Simulation summary

1. barium calcium sulfide (Ba₂CaS₃) [P3̄m1], n-type carriers: HSE06 + SOC S at carrier concentration 1e+18 cm⁻³ and T = 900 K -642 μV/K, S at carrier concentration 1e+19 cm⁻³ and T = 900 K -444 μV/K, S at carrier concentration 1e+20 cm⁻³ and T = 900 K -250 μV/K, S at carrier concentration 1e+21 cm⁻³ and T = 900 K -86 μV/K
2. Ba2Sc2O5 [Pbam], holes: r2SCAN + SOC (remark: The holes are so heavy that they may hop rather than move in bands, which the calculation assumes) S at carrier concentration 1e+18 cm⁻³ and T = 900 K 812 μV/K, S at carrier concentration 1e+19 cm⁻³ and T = 900 K 614 μV/K, S at carrier concentration 1e+20 cm⁻³ and T = 900 K 416 μV/K, S at carrier concentration 1e+21 cm⁻³ and T = 900 K 215 μV/K
3. tin oxide (Sn₃O₄) [P2₁/c], free holes: HSE06 + SOC S at carrier concentration 1e+18 cm⁻³ and T = 900 K 764 μV/K, S at carrier concentration 1e+19 cm⁻³ and T = 900 K 566 μV/K, S at carrier concentration 1e+20 cm⁻³ and T = 900 K 368 μV/K, S at carrier concentration 1e+21 cm⁻³ and T = 900 K 170 μV/K
4. strontium telluride (SrTe₂) [I4/mcm], n-type carriers: r2SCAN + SOC (remark: The undoped crystal's own electrons and holes change the coefficient by 10 μV/K or more up to 10¹⁸ per cm³ at 600 K and up to 10¹⁹ at 900 K, and the second set's often at heavier doping and lower temperature too. Those values hang on the gap, and on giving electrons and holes the same relaxation time. r2SCAN usually makes a gap too narrow. HSE06 gives these bands a gap of 0.84 eV) S at carrier concentration 1e+18 cm⁻³ and T = 900 K -72 μV/K, S at carrier concentration 1e+19 cm⁻³ and T = 900 K -288 μV/K, S at carrier concentration 1e+20 cm⁻³ and T = 900 K -371 μV/K, S at carrier concentration 1e+21 cm⁻³ and T = 900 K -187 μV/K
5. GeHf₂O₈Zr [I4̄2m], free holes: r2SCAN + SOC S at carrier concentration 1e+18 cm⁻³ and T = 900 K 858 μV/K, S at carrier concentration 1e+19 cm⁻³ and T = 900 K 660 μV/K, S at carrier concentration 1e+20 cm⁻³ and T = 900 K 462 μV/K, S at carrier concentration 1e+21 cm⁻³ and T = 900 K 265 μV/K
6. palladium arsenide (Pd₂As) [Cmc2₁], n-type carriers: HSE06 + SOC S at carrier concentration 1e+18 cm⁻³ and T = 900 K 0 μV/K, S at carrier concentration 1e+19 cm⁻³ and T = 900 K 0 μV/K, S at carrier concentration 1e+20 cm⁻³ and T = 900 K 0 μV/K, S at carrier concentration 1e+21 cm⁻³ and T = 900 K -3 μV/K
7. cesium telluride (Cs₂Te₅) [Cmcm], free holes: r2SCAN + SOC (remark: The undoped crystal's own electrons and holes change the coefficient by 10 μV/K or more up to 10¹⁸ per cm³ at 600 K and up to 10¹⁹ at 900 K, and the second set's often at heavier doping and lower temperature too. Those values, of which some even have their sign reversed, hang on the gap, and on giving electrons and holes the same relaxation time. r2SCAN usually makes a gap too narrow. HSE06 gives these bands a gap of 0.83 eV) S at carrier concentration 1e+18 cm⁻³ and T = 900 K -134 μV/K, S at carrier concentration 1e+19 cm⁻³ and T = 900 K 191 μV/K, S at carrier concentration 1e+20 cm⁻³ and T = 900 K 232 μV/K, S at carrier concentration 1e+21 cm⁻³ and T = 900 K 105 μV/K
8. PtSnSe [Pca21], holes: r2SCAN + SOC (remark: The undoped crystal's own electrons and holes change the coefficient by 10 μV/K or more up to 10¹⁹ per cm³ at 600 K and up to 10²⁰ at 900 K, and the second set's often at heavier doping and lower temperature too. Those values, of which some even have their sign reversed, hang on the gap, and on giving electrons and holes the same relaxation time. r2SCAN usually makes a gap too narrow. HSE06 gives these bands a gap of 0.67 eV) S at carrier concentration 1e+18 cm⁻³ and T = 900 K -74 μV/K, S at carrier concentration 1e+19 cm⁻³ and T = 900 K 138 μV/K, S at carrier concentration 1e+20 cm⁻³ and T = 900 K 315 μV/K, S at carrier concentration 1e+21 cm⁻³ and T = 900 K 139 μV/K